First-principles data

formula, theory, remark, result
"non-crystalline aluminum silicon lanthanum tantalum oxide (Si/(Al+Si+La+Ta) = 0.27, La/(Al+Si+La+Ta) = 0.2, Ta/(Al+Si+La+Ta) = 0.18)", DFT (r2SCAN), a learned potential made the glass, formation energy -3.17 eV atom⁻¹
"non-crystalline Sb-Se-S (38 at.% Se and 22 at.% S, balance Sb)", r²SCAN with HSE06's shift, a learned potential made the glass, refractive index at a wavelength of 1550 nm 3.070
"non-crystalline SiLaAlON (17.5 at.% Si, 14 at.% La, 7.4 at.% Al, 48.8 at.% O and 12.2 at.% N)", hybrid DFT (HSE06), a learned potential made the glass, calculated band gap Eg including band-tail states 4.45 eV
"non-crystalline silicon aluminum lanthanum oxide (Al/(Si+Al+La) = 0.26, La/(Si+Al+La) = 0.2)", r²SCAN with HSE06's shift, a learned potential made the glass, refractive index at a wavelength of 633 nm 1.644
non-crystalline silicon boron oxide (B/(Si+B) = 0.42), DFT (r2SCAN), a learned potential made the glass, static k value 3.74
non-crystalline silicon zinc oxide (Zn/(Si+Zn) = 0.39), r²SCAN with HSE06's shift, a learned potential made the glass, refractive index at a wavelength of 633 nm 1.599
"non-crystalline SiAlON (20.1 at.% Si, 17.8 at.% Al, 52.8 at.% O and 9.3 at.% N)", r²SCAN with HSE06's shift, a learned potential made the glass, calculated optical band gap (Tauc) 5.95 eV; refractive index at a wavelength of 633 nm 1.662
amorphous B52N48 at 2.474 g/cm³, DFT (r2SCAN), a learned potential made the glass, static k value 7.02
"non-crystalline Se-Sb-Te-Ge (29 at.% Sb, 25 at.% Te and 11 at.% Ge, balance Se)", DFT (r2SCAN), a learned potential made the glass, static k value 35.9
amorphous Fe60P20Ta20, DFT (r2SCAN), a learned potential made the glass, volumetric mass density 9.714 g/cm^3; average coordination number 12.1; mean nearest-neighbour bond distance 2.639 Å; formation energy -0.150 eV atom⁻¹
amorphous Al50Si50 oxynitride with 34% N, DFT (r2SCAN), a learned potential made the glass, static k value 7.78
"non-crystalline SiMgON (27.8 at.% Si, 10.8 at.% Mg, 51.6 at.% O and 9.8 at.% N)", a learned potential, -, volumetric mass density 2.547 g/cm^3; number density 76.49 atoms/nm³; cation coordination number (average) 4.18